Formula & Space group & Case & Theory & Result \\
\hline
Cs$_2$PtTeO$_6$ & P-3m1 & temp. 300 K & DFT-r2SCAN & four-phonon share of heat-carrying phonon scattering in per cent 19 \\
AgRu$_2$(P$_2$O$_7$)$_2$ & P-1 & temp. 300 K & DFT-r2SCAN & four-phonon share of heat-carrying phonon scattering in per cent 25 \\
Sr$_3$(BO$_3$)$_2$ & R-3c & temp. 300 K & DFT-r2SCAN & four-phonon share of heat-carrying phonon scattering in per cent 19; coherence contribution to lattice thermal conductivity in percent 33 \\
Ge$_3$N$_4$ & I-43d & temp. 300 K & DFT-r2SCAN & four-phonon share of heat-carrying phonon scattering in per cent 3; coherence contribution to lattice thermal conductivity in percent 1 \\
Rb$_6$Si$_2$O$_7$ & P2$_1$/c & temp. 300 K & DFT-r2SCAN & four-phonon share of heat-carrying phonon scattering in per cent 11; coherence contribution to lattice thermal conductivity in percent 34 \\
SrB$_{12}$H$_{12}$ & P31c & temp. 600 K & DFT-r2SCAN & four-phonon share of heat-carrying phonon scattering in per cent 15; coherence contribution to lattice thermal conductivity in percent 24 \\
BaSO4 & Pnma & at 300 K & DFT-r2SCAN & four-phonon share of heat-carrying phonon scattering in per cent 20; coherence contribution to lattice thermal conductivity in percent 24 \\
Ag3Sn2Si3P6 & I-43m & at 300 K & DFT-r2SCAN & four-phonon share of heat-carrying phonon scattering in per cent 11; coherence contribution to lattice thermal conductivity in percent 16 \\
FeH$_2$P$_2$O$_7$ & C2/c & temp. 300 K & r²SCAN+U & four-phonon share of heat-carrying phonon scattering in per cent 7; coherence contribution to lattice thermal conductivity in percent 11 \\
CaMnTi(PO$_4$)$_3$ & Cc & temp. 300 K & r²SCAN+U & four-phonon share of heat-carrying phonon scattering in per cent 16; coherence contribution to lattice thermal conductivity in percent 51 \\
gamma-BaP$_2$O$_6$ & - & temp. 300 K & DFT-r2SCAN & four-phonon share of heat-carrying phonon scattering in per cent 9; coherence contribution to lattice thermal conductivity in percent 20 \\
quadruple perovskite CaCu3Mn4O12 & Im-3 & at 600 K & r²SCAN+U & four-phonon share of heat-carrying phonon scattering in per cent 8; coherence contribution to lattice thermal conductivity in percent 12 \\
Zn$_4$B$_6$O$_{12}$Te & I-43m & temp. 300 K & DFT-r2SCAN & four-phonon share of heat-carrying phonon scattering in per cent 4; coherence contribution to lattice thermal conductivity in percent 3 \\
Na$_3$WO$_4$Cl & P4/nmm & temp. 300 K & DFT-r2SCAN & four-phonon share of heat-carrying phonon scattering in per cent 19; coherence contribution to lattice thermal conductivity in percent 23 \\
K$_2$AuPO$_4$ & P2$_1$/m & temp. 300 K & DFT-r2SCAN & four-phonon share of heat-carrying phonon scattering in per cent 13; coherence contribution to lattice thermal conductivity in percent 18 \\
BaAl2O4 & Ama2 & at 300 K & DFT-r2SCAN & four-phonon share of heat-carrying phonon scattering in per cent 7; coherence contribution to lattice thermal conductivity in percent 31 \\